{"formula": "amorphous Ga-Zn-O with Ga:Zn = 1:5", "case": "Zn atom (bonded to 4 O; 3.95 Å from the defect) at an O vacancy (charge 0; the missing O was bonded to 4 Zn; nearest metals Zn at 1.5 Å, Zn at 1.7 Å, Zn at 2.0 Å, Zn at 2.1 Å and Zn at 2.8 Å)", "xc": "r²SCAN", "remark": "such values missed their lab check; a learned potential made the glass", "C_Q(⁶⁷Zn) [MHz]": -14.9, "EFG asymmetry parameter η": 0.80}
{"formula": "N dangling bond with three Ga back bonds close to the interface of HfO₂ on (0001) GaN", "case": "1.1 Å into the GaN from interface 2, the N face, (000-1), of GaN against HfO2, total charge 0, reaction: N• + H2 → N-H + H", "xc": "HSE", "remark": "one path at one site in one model; the released atom ends up bonded, not free; may include a change elsewhere in the stack; not checked against measurements", "energy of the transition state relative to the final state [eV]": 1.38}
{"formula": "α-aluminum oxide", "case": "Nb-on-Al substitution", "xc": "DD-RSH-CAM", "no-phonon line energy for electron trapping by the defect in charge state +2 [eV]": 5.36, "Franck–Condon shift for electron capture at charge +2 [eV]": 1.35, "average phonon energy for electron capture in charge state +2 [meV]": 100, "S (Huang–Rhys, lower bound) for e⁻ capture at q = +2": 13.4, "classical barrier for electron capture by multiphonon emission at a center of charge +2 [eV]": 2.99, "emission peak energy for radiative electron capture in charge state +2 [eV]": 4.01}
{"formula": "beta-Si3N4", "sg": "P63/m", "case": "Au on Si's site, charge 0, spin 1/2, about C1 symmetry, nucleus: Si with 4 N at 1.69 to 1.74 Å, 1.69 Å from the atom with the most spin, the lower in isotropic coupling's size of 2 such", "xc": "DD-PBE0 on HSE06 geometries", "remark": "the ground state is unsure; the isotropic part lacks core polarization", "isotropic part of the ²⁹Si hyperfine tensor [MHz]": 11.6, "²⁹Si dipolar hyperfine coupling T (A∥ = a_iso + 2T) [MHz]": -1.56}
{"formula": "the reaction Mo((CH3)3CN)2* → Mo(CH3C(CH2)(CH3)N)((CH3)3CN)* + H* on Si-terminated Mo3Si(110)", "xc": "optB88-vdW//rev-vdW-DF2", "remark": "the same calculation in rev-vdW-DF2 missed its lab check", "forward activation barrier from the adsorbed reactant [eV]": 1.11}
{"formula": "hydrogenated amorphous silicon carbonitride (SiCN:H) with 39% H (modelled as Si36N22C28H54)", "case": "reaction Si-CH3 + H2 → Si-H + CH4 of one molecule with one Si-CH3 bond, at one 1.87 Å bond picked for a low transition state, with the attacked Si bonded to 2 N and 2 C, and the leaving C to 3 H and 1 Si at angles of 109°, 110° and 114° to the bond", "xc": "PBE0-D3(BJ) on r2SCAN+rVV10 geometries", "remark": "the same calculation in r2SCAN+rVV10 missed its lab check on reaction energies; the glass is a bond-switching model", "ΔEr (free gas + empty glass → reacted glass + free gaseous byproduct, < 0 if favorable) [eV]": -0.29}
{"formula": "2H-tungsten diselenide", "case": "Zn-on-W substitution", "xc": "DD-RSH-CAM", "remark": "a charge may not be stable", "charge-state transition level (0/+1) referenced to the VBM [eV]": 0.01, "charge-state transition level (0/+1) under the CBM [eV]": 1.50}
{"formula": "oxygen adatom on a single layer of SnO in vacuum, with no substrate", "xc": "HSE", "remark": "one charge is never the lowest in HSE06 (negative U); such values missed their lab check", "charge-state transition level (−1/0) referenced to the VBM [eV]": 2.86, "charge-state transition level (−1/0) under the CBM [eV]": 1.13, "(0/-1) charge transition level relative to the vacuum level [eV]": -3.24, "charge-state transition level (−2/−1) referenced to the VBM [eV]": 2.33, "charge-state transition level (−2/−1) under the CBM [eV]": 1.66, "(-1/-2) charge transition level relative to the vacuum level [eV]": -3.77}
{"formula": "W(110) with 8.0 F per nm² on its terrace", "case": "etch step *WF4 + *F → WF5(g) (the W is an adatom, and takes F from the terrace), 1.13 nm² cell", "xc": "r2SCAN+rVV10", "zero-point vibrational energy correction to the activation barrier [eV]": -0.01}
{"formula": "W((CH3)3CN)2(N(CH3)2)2 adsorbed on Si-terminated tetragonal WSi2(112)", "xc": "optB88-vdW//rev-vdW-DF2", "remark": "the same calculation in rev-vdW-DF2 missed its lab check", "adsorption energy ΔE_ads (exothermic negative) [eV]": -2.91, "formation energy ΔEf with respect to solid tungsten and gaseous CH₄, NH₃ and H₂ [eV]": 6.77}
{"formula": "gas-phase dissociative ionization e⁻ + SeCl(NHMe) → Se(NHMe) + Cl⁺ + 2 e⁻", "xc": "r2SCAN-D4//ωB97X-D3(BJ)", "remark": "not checked against measurements", "thermodynamic threshold energy at 0 K [eV]": 15.62}
{"formula": "Cl at the (101̄1)[12̄10] symmetric tilt grain boundary in hcp Ru", "case": "dopant on Ru site, 1.52 dopant atoms/nm²", "xc": "PBEsol + Landauer transport", "remark": "the same calculation in r2SCAN missed its lab check on pure metals' clean boundaries; may not be converged", "segregation-induced change in GB specific resistance [fΩ m²]": 0.17, "RA product [fΩ m²]": 0.454, "mean probability of electron backscattering at the interface [%]": 42.3, "G/A (Landauer) [×10¹⁵ S/m²]": 0.9324}
{"formula": "amorphous In-Ga-Zn-O (In:Ga:Zn = 1:2:1)", "case": "In atom (neighbours O at 2.08, 2.10, 2.10, 2.16, 2.22 and 2.48 Å; nearest metal In at 3.20 Å), quenched, defect-free, sample ID 4", "xc": "LAK ΔSCF on r2SCAN geometries", "remark": "not checked against measurements; a learned potential made the glass", "In 3d XPS binding energy shift vs. the mean over In atoms in the defect-free film [eV]": -0.32}
{"formula": "amorphous In-Zn-O with In:Zn = 1:3", "case": "O atom (bonded to 2 In and 2 Zn at 1.96 to 2.19 Å), quenched, defect-free, sample ID 3", "xc": "HSE06 on r2SCAN geometries", "remark": "such values missed their lab check; a learned potential made the glass", "oxygen-17 quadrupolar coupling C_Q [MHz]": -2.13}
{"formula": "gallium(III) nitride (GaN)", "case": "complex of an interstitial H atom and a Fe-on-Ga substitution, charge 0, spin 2, about Cs symmetry, nucleus: Ga with 4 N at 1.94 to 1.96 Å, 2.93 Å from the atom with the most spin, mean of 2 alike", "xc": "DD-PBE0 on HSE06 geometries", "e²qQ/h for ⁶⁹Ga [MHz]": -3.23, "atomic spin population (Voronoi partitioning) [electrons]": 0.009}
{"formula": "C_i near the SiO₂/4H-SiC(112̄0) interface", "case": "0.9 Å into the 4H-SiC from interface 1, bonded to 1 C + 2 Si at charge +2, bonded to 1 C + 3 Si at charge -2", "xc": "HSE", "remark": "one site in one model; one charge is only metastable; a lower state of another sort isn't counted; the defect moves or rebonds away from this site; not converged with the cell's size; this method missed its lab check; includes rebonding", "1D configuration coordinate offset ΔQ, charge states 0/-2 [amu^½ Å]": 11.4}